compound & case & method & remark & interaction energy (0.5 Å apart) [eV] & interaction energy (0.6 Å apart) [eV] & interaction energy (0.7 Å apart) [eV] & interaction energy (0.8 Å apart) [eV] & interaction energy (0.9 Å apart) [eV] & interaction energy (1 Å apart) [eV] \\
\hline
aluminum–nickel neutral-atom pair in isolation & lowest-energy electronic solution found, vs. two non-interacting atoms & scalar-relativistic PBE0 & not checked against measurements & 717.9 & 412.2 & 248.1 & 147.2 & 86.97 & 51.80 \\